Relaxed structures from a DFT study of N on Si's site at the intrinsic stacking fault on (111) in Si (Fd-3m)

They can include metastable forms and reference structures, such as a clean host or a free molecule. Learned potentials proposed many of the starting structures, and made any amorphous part.

A guest at one site (NSi191, net moment 1 μB), relaxed in r2SCAN:
192
Lattice="11.5496 -6.6682 0 0 13.3363 0 0 0 25.1894" pbc="T T T"
Si 5.728 3.327 0.041
Si 1.909 10.049 0.041
Si 9.581 -3.307 2.326
Si 3.838 0.009 2.34
Si 7.68 0.016 2.338
Si 11.541 0.023 2.349
Si 9.602 3.347 2.347
Si 3.829 6.684 2.347
Si 7.678 6.667 2.349
Si 5.753 10.013 2.337
Si 11.542 -6.647 2.358
Si 1.904 3.332 2.358
Si 5.696 3.311 2.426
Si 1.906 10.085 2.426
Si 11.503 -4.417 3.097
Si 5.764 -1.103 3.132
Si 9.608 -1.087 3.121
Si 7.671 2.235 3.135
Si 11.537 2.252 3.141
Si 1.91 5.561 3.13
Si 5.745 5.555 3.141
Si 9.615 5.57 3.13
Si 3.826 8.912 3.135
Si 7.671 8.895 3.121
Si 1.927 -0.996 3.26
Si 3.752 2.166 3.26
Si 11.39 -4.352 5.415
Si 5.794 -1.121 5.491
Si 9.613 -1.062 5.474
Si 7.671 2.239 5.486
Si 5.71 5.489 5.491
Si 1.916 5.551 5.485
Si 9.626 5.57 5.485
Si 3.823 8.911 5.486
Si 7.652 8.879 5.474
Si 0.028 8.983 5.491
Si 2.054 -0.794 5.677
Si 3.641 1.954 5.677
Si 3.861 -2.198 6.283
Si 7.711 -2.228 6.263
Si 11.522 -2.187 6.252
Si 5.76 1.092 6.283
Si 9.628 1.175 6.267
Si 3.767 4.309 6.279
Si 7.69 4.455 6.264
Si 5.723 7.747 6.267
Si 1.914 7.786 6.264
Si 9.581 7.788 6.252
Si 0.078 11.256 6.279
N 2.394 0.842 6.462
Si 2.072 1.028 8.268
Si 9.651 -5.564 8.597
Si 3.893 -2.246 8.63
Si 7.722 -2.234 8.617
Si 5.818 1.088 8.63
Si 9.654 1.104 8.619
Si 0.021 4.429 8.597
Si 3.863 4.44 8.617
Si 7.713 4.431 8.616
Si 1.945 7.778 8.616
Si 5.797 7.76 8.619
Si 0.013 11.107 8.617
Si 0.097 0.025 9.262
Si 1.953 3.24 9.262
Si 9.647 -3.346 9.394
Si 3.882 -0.017 9.381
Si 7.739 -0.015 9.414
Si 5.789 3.318 9.401
Si 9.64 3.326 9.406
Si 0.031 6.652 9.401
Si 3.866 6.661 9.406
Si 7.73 6.652 9.401
Si 1.948 10 9.401
Si 5.809 9.978 9.414
Si 0.058 0.015 11.683
Si 1.943 3.279 11.683
Si 5.795 -3.347 11.785
Si 9.64 -3.341 11.766
Si 3.862 -0.005 11.76
Si 7.723 -0.009 11.785
Si 5.794 3.326 11.773
Si 9.645 3.329 11.777
Si 0.021 6.654 11.773
Si 3.866 6.656 11.777
Si 7.724 6.66 11.773
Si 1.943 9.992 11.773
Si 9.667 -5.571 12.531
Si 0.035 4.419 12.531
Si 3.847 4.42 12.534
Si 0.022 11.131 12.534
Si 3.867 -2.228 12.562
Si 7.719 -2.232 12.575
Si 1.947 1.1 12.562
Si 5.79 1.102 12.562
Si 9.649 1.103 12.573
Si 7.718 4.438 12.569
Si 1.942 7.77 12.569
Si 5.795 7.765 12.573
Si 9.645 -5.566 14.918
Si 3.861 -2.225 14.939
Si 7.713 -2.229 14.947
Si 1.933 1.108 14.94
Si 5.784 1.105 14.939
Si 9.638 1.108 14.947
Si 0.02 4.435 14.918
Si 3.849 4.434 14.92
Si 7.708 4.44 14.943
Si 1.935 7.777 14.943
Si 5.786 7.772 14.947
Si 0.011 11.123 14.92
Si 5.784 -3.339 15.736
Si 9.642 -3.343 15.719
Si 0.009 -0.002 15.735
Si 3.857 -0.003 15.732
Si 7.71 -0.003 15.736
Si 1.933 3.33 15.735
Si 5.777 3.331 15.724
Si 9.639 3.336 15.728
Si 0.013 6.658 15.728
Si 3.857 6.657 15.728
Si 7.717 6.665 15.728
Si 1.93 10.004 15.724
Si 11.548 -6.668 18.096
Si 5.776 -3.333 18.094
Si 9.631 -3.336 18.082
Si 3.849 0.002 18.091
Si 7.701 0.001 18.094
Si 1.926 3.338 18.096
Si 5.774 3.336 18.085
Si 9.63 3.337 18.089
Si 0.004 6.665 18.089
Si 3.851 6.665 18.089
Si 7.706 6.669 18.089
Si 1.925 10.005 18.085
Si 7.704 -4.444 18.876
Si 1.924 -1.11 18.879
Si 5.772 -1.108 18.879
Si 9.627 -1.113 18.876
Si 0.001 2.224 18.882
Si 3.85 2.225 18.879
Si 7.701 2.227 18.875
Si 1.927 5.561 18.89
Si 5.778 5.557 18.877
Si 9.623 5.556 18.89
Si 0.002 8.89 18.877
Si 3.848 8.89 18.875
Si 7.696 -4.441 21.238
Si 11.543 -4.44 21.244
Si 1.916 -1.106 21.24
Si 5.763 -1.103 21.239
Si 9.62 -1.108 21.238
Si 3.843 2.23 21.24
Si 7.693 2.229 21.238
Si 11.545 2.229 21.24
Si 5.768 5.56 21.24
Si 3.842 8.896 21.238
Si 1.92 5.571 21.256
Si 9.611 5.557 21.256
Si 9.618 -5.553 22.036
Si 7.689 -2.215 22.018
Si 11.544 -2.216 22.036
Si 1.918 1.117 22.027
Si 5.766 1.121 22.029
Si 9.618 1.117 22.025
Si 7.681 4.444 22.049
Si 3.844 4.452 22.035
Si 11.543 4.45 22.034
Si 1.918 7.799 22.049
Si 5.768 7.785 22.025
Si 3.839 11.119 22.029
Si 9.611 -5.55 24.397
Si 3.832 -2.212 24.39
Si 7.678 -2.209 24.375
Si 11.538 -2.212 24.397
Si 1.913 1.12 24.387
Si 5.758 1.124 24.39
Si 9.613 1.121 24.386
Si 7.663 4.44 24.419
Si 3.833 4.455 24.397
Si 11.534 4.458 24.397
Si 1.913 7.816 24.419
Si 5.762 7.787 24.386
Si 11.541 -6.658 25.185
Si 5.758 -3.324 25.169
Si 9.599 -3.318 25.161
Si 3.837 0.009 25.172
Si 7.684 0.012 25.169
Si 11.539 0.016 25.18
Si 1.913 3.339 25.185
Si 9.607 3.343 25.179
Si 3.835 6.682 25.179
Si 7.682 6.671 25.18

A guest at one site (NSi191, net moment 1 μB), relaxed in r2SCAN:
192
Lattice="11.5496 -6.6682 0 0 13.3363 0 0 0 25.1894" pbc="T T T"
Si 5.773 -3.333 2.326
Si 9.623 -3.331 2.329
Si 0 0 2.329
Si 3.854 0 2.329
Si 7.7 0 2.329
Si 1.927 3.337 2.329
Si 5.777 3.335 2.326
Si 9.623 3.331 2.329
Si 0 6.665 2.326
Si 3.85 6.668 2.329
Si 7.697 6.668 2.329
Si 1.927 9.999 2.329
Si 7.696 -4.444 3.109
Si 1.927 -1.113 3.11
Si 5.778 -1.112 3.118
Si 9.625 -1.109 3.118
Si 0 2.225 3.11
Si 3.854 2.225 3.109
Si 7.698 2.221 3.118
Si 1.926 5.559 3.118
Si 5.773 5.556 3.118
Si 9.623 5.555 3.11
Si 0 8.886 3.109
Si 3.852 8.889 3.118
Si 7.694 -4.442 5.465
Si 1.929 -1.114 5.467
Si 5.779 -1.113 5.478
Si 9.625 -1.107 5.478
Si 0 2.226 5.467
Si 3.857 2.226 5.465
Si 7.697 2.22 5.478
Si 1.926 5.561 5.478
Si 5.771 5.555 5.478
Si 9.622 5.555 5.467
Si 0 8.883 5.465
Si 3.854 8.888 5.478
Si 9.621 -5.554 6.235
Si 1.93 1.114 6.235
Si 0 11.108 6.235
Si 3.853 -2.225 6.257
Si 7.705 -2.225 6.267
Si 5.771 1.108 6.267
Si 9.624 1.116 6.267
Si 0 4.448 6.257
Si 3.846 4.443 6.267
Si 7.698 4.444 6.257
Si 1.926 7.784 6.267
Si 5.779 7.776 6.267
Si 9.613 -5.55 8.588
Si 3.85 -2.223 8.612
Si 7.708 -2.226 8.628
Si 1.937 1.118 8.588
Si 5.769 1.106 8.628
Si 9.624 1.119 8.628
Si 0 4.445 8.612
Si 3.842 4.442 8.628
Si 7.701 4.445 8.612
Si 1.927 7.788 8.628
Si 5.782 7.774 8.628
Si 0 11.1 8.588
Si 0 0 9.237
Si 5.777 -3.336 9.405
Si 9.638 -3.345 9.412
Si 3.834 -0.006 9.412
Si 7.7 0 9.413
Si 1.912 3.323 9.412
Si 5.773 3.333 9.405
Si 9.628 3.351 9.412
Si 0 6.67 9.405
Si 3.85 6.668 9.413
Si 7.716 6.662 9.412
Si 1.922 10.019 9.412
Si 9.724 -3.461 11.785
Si 5.8 -3.348 11.776
Si 3.691 -0.023 11.785
Si 7.7 0 11.787
Si 1.827 3.207 11.785
Si 5.751 3.32 11.776
Si 9.685 3.483 11.785
Si 7.859 6.645 11.785
Si 0.001 6.696 11.776
Si 3.85 6.668 11.787
Si 1.865 10.151 11.785
N 0.001 0 12.295
Si 9.968 -5.755 12.585
Si 7.766 -2.287 12.564
Si 3.869 -2.234 12.568
Si 1.583 0.913 12.585
Si 5.687 1.086 12.564
Si 9.648 1.2 12.564
Si 3.784 4.381 12.564
Si 7.682 4.435 12.568
Si 0.001 4.466 12.568
Si 5.864 7.754 12.564
Si 1.903 7.869 12.564
Si 0.001 11.509 12.585
Si 9.658 -5.576 14.947
Si 3.854 -2.225 14.942
Si 7.711 -2.234 14.937
Si 1.893 1.092 14.947
Si 5.761 1.107 14.937
Si 9.629 1.126 14.937
Si 0 4.45 14.942
Si 3.839 4.434 14.937
Si 7.696 4.443 14.942
Si 1.922 7.794 14.937
Si 5.79 7.775 14.937
Si 0 11.151 14.947
Si 5.781 -3.338 15.727
Si 9.633 -3.345 15.728
Si 3.837 -0.003 15.728
Si 7.7 0 15.711
Si 1.917 3.324 15.728
Si 5.769 3.33 15.727
Si 9.63 3.346 15.728
Si 0 6.674 15.727
Si 3.85 6.668 15.711
Si 7.713 6.666 15.728
Si 1.921 10.014 15.728
Si 0 0 15.818
Si 5.777 -3.336 18.083
Si 9.628 -3.339 18.086
Si 3.845 -0.001 18.086
Si 7.7 0 18.072
Si 1.922 3.329 18.086
Si 5.773 3.333 18.083
Si 9.628 3.339 18.086
Si 0.001 6.67 18.083
Si 3.85 6.668 18.072
Si 7.706 6.667 18.086
Si 1.923 10.007 18.086
Si 0.001 0 18.151
Si 7.701 -4.447 18.872
Si 1.932 -1.115 18.894
Si 5.775 -1.111 18.865
Si 9.624 -1.112 18.865
Si 0.001 2.23 18.894
Si 3.849 2.222 18.872
Si 7.701 2.222 18.865
Si 1.926 5.556 18.865
Si 5.775 5.558 18.865
Si 9.619 5.553 18.894
Si 0.001 8.892 18.872
Si 3.849 8.89 18.865
Si 7.7 -4.446 21.23
Si 1.93 -1.114 21.246
Si 5.776 -1.111 21.225
Si 9.624 -1.111 21.225
Si 0 2.227 21.246
Si 3.85 2.222 21.23
Si 7.7 2.222 21.225
Si 1.926 5.557 21.225
Si 5.775 5.557 21.225
Si 9.621 5.554 21.246
Si 0 8.891 21.23
Si 3.85 8.89 21.225
Si 9.623 -5.556 22.023
Si 3.855 -2.226 22.019
Si 7.7 -2.222 22.014
Si 1.927 1.112 22.023
Si 5.776 1.111 22.014
Si 9.624 1.111 22.014
Si 3.85 4.446 22.014
Si 7.695 4.442 22.019
Si 0 4.451 22.019
Si 1.926 7.779 22.014
Si 5.775 7.779 22.014
Si 0 11.111 22.023
Si 9.624 -5.556 24.379
Si 3.852 -2.224 24.375
Si 7.7 -2.222 24.372
Si 1.927 1.112 24.379
Si 5.776 1.111 24.372
Si 9.625 1.11 24.372
Si 0 4.448 24.375
Si 3.851 4.446 24.372
Si 7.698 4.444 24.375
Si 1.926 7.778 24.372
Si 5.774 7.779 24.372
Si 0 11.111 24.379
Si 5.776 -3.335 25.159
Si 9.624 -3.332 25.161
Si 0 0 25.162
Si 3.853 -0.001 25.161
Si 7.7 0 25.16
Si 1.926 3.336 25.161
Si 5.775 3.334 25.159
Si 9.623 3.332 25.161
Si 0 6.668 25.159
Si 3.85 6.668 25.16
Si 7.698 6.667 25.161
Si 1.927 10 25.161

A guest at one site (NSi191, net moment 1 μB), relaxed in r2SCAN:
192
Lattice="11.5496 -6.6682 0 0 13.3363 0 0 0 25.1894" pbc="T T T"
Si 7.699 -0.005 2.337
Si 11.547 0.007 2.35
Si 9.62 3.331 2.342
Si 3.846 6.669 2.337
Si 7.696 6.664 2.342
Si 11.548 6.666 2.345
Si 5.781 9.995 2.35
Si 9.628 -3.342 2.352
Si 3.844 -0.002 2.352
Si 1.921 3.329 2.352
Si 5.755 3.322 2.362
Si 1.92 10.008 2.352
Si 1.918 -1.107 3.149
Si 5.773 -1.115 3.128
Si 9.624 -1.115 3.127
Si 0.001 2.213 3.149
Si 7.693 2.217 3.125
Si 11.544 2.232 3.148
Si 1.922 5.556 3.128
Si 5.767 5.553 3.125
Si 9.622 5.554 3.129
Si 3.846 8.891 3.127
Si 7.706 8.881 3.148
Si 3.826 2.208 3.175
Si 11.544 -4.463 5.517
Si 5.769 -1.118 5.485
Si 9.62 -1.12 5.484
Si 7.685 2.213 5.481
Si 11.537 2.237 5.515
Si 5.759 5.548 5.481
Si 1.917 5.555 5.485
Si 9.615 5.55 5.489
Si 3.84 8.89 5.484
Si 7.706 8.872 5.515
Si 1.908 12.228 5.517
Si 3.801 2.194 5.554
Si 7.695 -2.232 6.273
Si 11.545 -2.23 6.272
Si 5.762 1.102 6.279
Si 9.611 1.103 6.266
Si 3.836 4.438 6.279
Si 7.685 4.436 6.258
Si 11.532 4.467 6.32
Si 1.915 7.779 6.273
Si 5.761 7.771 6.266
Si 9.635 7.752 6.32
Si 3.842 11.113 6.272
Si 1.865 1.076 6.404
Si 7.691 -2.235 8.627
Si 11.548 -2.233 8.626
Si 5.759 1.101 8.633
Si 9.602 1.087 8.617
Si 3.833 4.436 8.633
Si 7.68 4.433 8.608
Si 1.91 7.777 8.627
Si 5.743 7.771 8.617
Si 3.841 11.117 8.626
Si 11.514 4.453 8.697
Si 9.614 7.744 8.697
Si 1.809 1.044 8.823
Si 9.623 -3.345 9.405
Si 3.834 -0.002 9.435
Si 7.686 -0.017 9.419
Si 11.536 -0.007 9.407
Si 1.916 3.32 9.435
Si 5.761 3.326 9.409
Si 9.588 3.303 9.402
Si 3.829 6.664 9.419
Si 7.655 6.651 9.401
Si 1.915 10.005 9.405
Si 5.763 9.993 9.407
Si 11.395 6.578 9.787
N 11.052 6.38 11.584
Si 9.727 -3.474 11.764
Si 5.795 -3.322 11.777
Si 3.906 -0.001 11.796
Si 7.766 -0.037 11.789
Si 5.762 3.326 11.78
Si 1.953 3.382 11.796
Si 9.614 3.352 11.765
Si 7.71 6.649 11.765
Si 0.021 6.678 11.777
Si 3.851 6.743 11.789
Si 1.856 10.16 11.764
Si 11.417 4.758 12.377
Si 9.83 7.508 12.377
Si 7.776 -2.3 12.563
Si 3.862 -2.21 12.578
Si 5.831 1.095 12.583
Si 9.665 1.129 12.575
Si 0.018 4.449 12.578
Si 7.678 4.433 12.558
Si 3.864 4.502 12.583
Si 5.811 7.805 12.575
Si 1.897 7.884 12.563
Si 2.12 1.223 12.653
Si 9.714 -5.607 14.808
Si 0.001 11.215 14.808
Si 3.873 -2.212 14.946
Si 7.735 -2.226 14.933
Si 9.658 1.136 14.944
Si 7.705 4.448 14.929
Si 0.021 4.459 14.946
Si 1.94 7.811 14.933
Si 5.813 7.795 14.944
Si 1.98 1.142 14.98
Si 5.806 1.116 14.952
Si 3.87 4.469 14.952
Si 9.657 -3.375 15.672
Si 5.802 -3.321 15.733
Si 0.048 0.027 15.747
Si 7.737 0.006 15.728
Si 5.789 3.342 15.736
Si 9.665 3.381 15.684
Si 0.026 6.685 15.733
Si 3.874 6.697 15.728
Si 7.761 6.678 15.684
Si 1.906 10.05 15.672
Si 3.889 0.003 15.752
Si 1.948 3.365 15.752
Si 9.646 -3.352 18.048
Si 1.921 10.029 18.048
Si 5.795 -3.322 18.088
Si 0.025 0.014 18.103
Si 3.876 0.006 18.105
Si 7.726 0.005 18.085
Si 5.793 3.344 18.09
Si 1.944 3.352 18.105
Si 9.654 3.358 18.055
Si 0.021 6.679 18.088
Si 3.868 6.687 18.085
Si 7.736 6.681 18.055
Si 7.721 -4.442 18.864
Si 1.945 -1.103 18.881
Si 5.802 -1.103 18.884
Si 9.648 -1.122 18.853
Si 0.018 2.235 18.881
Si 3.869 2.233 18.882
Si 7.729 2.237 18.857
Si 1.946 5.575 18.884
Si 5.803 5.574 18.857
Si 9.645 5.568 18.874
Si 0.014 8.906 18.864
Si 3.853 8.915 18.853
Si 7.714 -4.442 21.227
Si 1.938 -1.107 21.241
Si 5.792 -1.106 21.243
Si 9.64 -1.116 21.221
Si 0.011 2.231 21.241
Si 3.863 2.23 21.239
Si 7.717 2.231 21.223
Si 1.939 5.568 21.243
Si 5.791 5.567 21.223
Si 9.635 5.562 21.236
Si 0.011 8.9 21.227
Si 3.854 8.905 21.221
Si 9.635 -5.552 22.025
Si 3.863 -2.216 22.03
Si 7.716 -2.222 22.023
Si 1.936 1.117 22.025
Si 5.791 1.119 22.021
Si 9.637 1.112 22.01
Si 7.709 4.45 22.025
Si 0.013 4.453 22.03
Si 3.866 4.454 22.021
Si 1.934 7.792 22.023
Si 5.782 7.789 22.01
Si 0.01 11.119 22.025
Si 9.629 -5.556 24.385
Si 3.857 -2.221 24.393
Si 7.71 -2.225 24.385
Si 1.93 1.113 24.385
Si 5.78 1.113 24.384
Si 9.63 1.111 24.375
Si 0.006 4.45 24.393
Si 3.855 4.448 24.384
Si 7.698 4.444 24.39
Si 1.929 7.788 24.385
Si 5.778 7.783 24.375
Si 0.003 11.116 24.385
Si 5.784 -3.336 25.176
Si 9.632 -3.336 25.18
Si 0.004 0.002 25.174
Si 3.854 0.004 25.178
Si 7.706 -0.001 25.167
Si 1.93 3.334 25.178
Si 5.77 3.331 25.186
Si 9.627 3.333 25.17
Si 0.004 6.676 25.176
Si 3.853 6.672 25.167
Si 7.701 6.67 25.17
Si 1.927 10.009 25.18

A guest at one site (NSi191, net moment 0.9 μB), relaxed in r2SCAN:
192
Lattice="11.5496 -6.6682 0 0 13.3363 0 0 0 25.1894" pbc="T T T"
Si 9.629 -3.337 2.348
Si 0.003 -0.002 2.343
Si 3.851 -0.003 2.348
Si 7.702 -0.002 2.337
Si 1.926 3.331 2.348
Si 9.627 3.334 2.348
Si 3.853 6.666 2.337
Si 7.704 6.665 2.348
Si 1.928 10.003 2.348
Si 5.789 -3.342 2.354
Si 5.766 3.326 2.354
Si 0.003 6.679 2.354
Si 1.924 -1.111 3.139
Si 5.78 -1.115 3.128
Si 9.628 -1.11 3.128
Si 0.003 2.217 3.139
Si 7.7 2.22 3.128
Si 1.927 5.558 3.128
Si 5.775 5.553 3.128
Si 9.631 5.557 3.139
Si 3.855 8.888 3.128
Si 7.716 -4.455 3.156
Si 3.839 2.213 3.156
Si 0.003 8.904 3.156
Si 7.725 -4.46 5.527
Si 1.923 -1.11 5.503
Si 5.78 -1.116 5.486
Si 9.628 -1.109 5.486
Si 0.002 2.216 5.503
Si 3.829 2.208 5.527
Si 7.698 2.22 5.486
Si 1.926 5.56 5.486
Si 5.774 5.552 5.486
Si 9.632 5.558 5.503
Si 0.002 8.916 5.527
Si 3.856 8.888 5.486
Si 9.66 -5.577 6.339
Si 3.854 -2.225 6.269
Si 7.707 -2.225 6.277
Si 1.894 1.091 6.339
Si 5.774 1.106 6.277
Si 9.625 1.115 6.277
Si 0.002 4.446 6.269
Si 3.847 4.443 6.277
Si 7.7 4.443 6.269
Si 1.929 7.783 6.277
Si 5.78 7.774 6.277
Si 0.002 11.15 6.339
Si 3.852 -2.224 8.621
Si 7.704 -2.222 8.631
Si 5.777 1.107 8.631
Si 9.624 1.111 8.631
Si 0.002 4.444 8.622
Si 3.85 4.446 8.631
Si 7.702 4.444 8.622
Si 1.929 7.78 8.631
Si 5.777 7.776 8.631
Si 9.67 -5.583 8.727
Si 1.883 1.085 8.726
Si 0.002 11.163 8.726
Si 5.778 -3.336 9.41
Si 9.631 -3.334 9.419
Si 3.851 -0.006 9.419
Si 7.702 -0.001 9.423
Si 1.922 3.334 9.419
Si 5.775 3.332 9.41
Si 9.623 3.336 9.418
Si 0.002 6.669 9.41
Si 3.852 6.667 9.423
Si 7.703 6.662 9.419
Si 1.93 10.004 9.419
Si 0.002 -0.001 9.748
Si 9.694 -3.418 11.781
Si 5.795 -3.346 11.779
N 0.002 -0.001 11.795
Si 3.747 -0.018 11.781
Si 7.702 -0.001 11.794
Si 1.86 3.25 11.781
Si 5.759 3.322 11.779
Si 9.665 3.432 11.781
Si 0.002 6.688 11.779
Si 3.852 6.667 11.794
Si 7.807 6.65 11.781
Si 1.889 10.1 11.781
Si 9.898 -5.715 12.464
Si 1.655 0.953 12.465
Si 0.002 11.426 12.465
Si 7.747 -2.27 12.57
Si 3.866 -2.232 12.57
Si 5.715 1.094 12.57
Si 9.644 1.172 12.57
Si 3.807 4.398 12.57
Si 7.688 4.436 12.57
Si 0.002 4.461 12.57
Si 1.91 7.84 12.57
Si 5.839 7.762 12.57
Si 9.682 -5.59 14.863
Si 3.86 -2.229 14.94
Si 7.713 -2.235 14.939
Si 1.872 1.078 14.864
Si 5.762 1.106 14.939
Si 9.631 1.125 14.939
Si 3.841 4.433 14.939
Si 7.693 4.439 14.94
Si 0.002 4.454 14.94
Si 1.923 7.794 14.939
Si 5.792 7.774 14.939
Si 0.002 11.176 14.864
Si 9.641 -3.362 15.697
Si 5.785 -3.34 15.731
Si 3.822 0 15.697
Si 7.702 -0.001 15.717
Si 1.913 3.306 15.697
Si 5.769 3.328 15.731
Si 9.643 3.358 15.697
Si 0.002 6.676 15.731
Si 3.852 6.667 15.717
Si 7.732 6.668 15.697
Si 1.91 10.027 15.697
Si 0.002 -0.001 15.784
Si 9.631 -3.351 18.065
Si 5.778 -3.336 18.085
Si 0.002 -0.002 18.131
Si 3.837 0.002 18.066
Si 7.702 -0.002 18.077
Si 1.923 3.317 18.066
Si 5.776 3.332 18.085
Si 9.638 3.344 18.066
Si 0.003 6.668 18.085
Si 3.852 6.667 18.077
Si 7.717 6.67 18.065
Si 1.916 10.012 18.066
Si 7.705 -4.449 18.868
Si 1.931 -1.115 18.886
Si 5.77 -1.108 18.859
Si 9.627 -1.122 18.859
Si 0.003 2.225 18.886
Si 3.849 2.219 18.868
Si 7.711 2.225 18.859
Si 1.928 5.546 18.859
Si 5.785 5.56 18.859
Si 9.624 5.553 18.886
Si 0.003 8.893 18.868
Si 3.844 8.893 18.859
Si 7.704 -4.448 21.229
Si 1.932 -1.115 21.244
Si 5.774 -1.111 21.224
Si 9.627 -1.117 21.224
Si 0.003 2.225 21.244
Si 3.851 2.22 21.229
Si 7.706 2.223 21.224
Si 1.928 5.551 21.224
Si 5.781 5.557 21.224
Si 9.624 5.553 21.244
Si 0.003 8.891 21.229
Si 3.849 8.891 21.224
Si 9.627 -5.558 22.026
Si 3.857 -2.227 22.028
Si 7.701 -2.224 22.015
Si 1.929 1.11 22.026
Si 5.779 1.111 22.015
Si 9.628 1.108 22.015
Si 0.003 4.448 22.028
Si 3.855 4.444 22.015
Si 7.699 4.441 22.028
Si 1.927 7.776 22.015
Si 5.776 7.779 22.015
Si 0.003 11.111 22.026
Si 9.627 -5.558 24.385
Si 3.858 -2.227 24.391
Si 7.703 -2.225 24.379
Si 1.928 1.11 24.385
Si 5.777 1.109 24.379
Si 9.628 1.11 24.379
Si 0.003 4.449 24.391
Si 3.852 4.443 24.379
Si 7.698 4.441 24.391
Si 1.928 7.778 24.379
Si 5.779 7.778 24.379
Si 0.003 11.111 24.385
Si 5.785 -3.34 25.179
Si 9.627 -3.336 25.175
Si 0.003 -0.002 25.172
Si 3.853 -0.002 25.175
Si 7.703 -0.002 25.166
Si 1.928 3.333 25.175
Si 5.771 3.328 25.179
Si 9.627 3.332 25.175
Si 0.003 6.674 25.179
Si 3.853 6.666 25.166
Si 7.702 6.666 25.175
Si 1.928 10 25.175
